Computed values

## CH2CHC(O)CCHC adsorbed on the Mo (110) facet
rev-vdW-DF2 results
smallest bond length between C of the adsorbate and Mo of the surface: 2.01 Å
smallest bond length between O of the adsorbate and Mo of the surface: 2.11 Å
maximum C–C bond distance in the adsorbate: 1.49 Å
C–O bond length in the adsorbate: 1.37 Å

## CH3C(CH2)CH2 bound to the (001) face of β-Mo2N terminated by both molybdenum and nitrogen
rev-vdW-DF2 results
smallest bond length between C of the adsorbate and Mo of the surface: 2.25 Å
maximum C–C bond distance in the adsorbate: 1.51 Å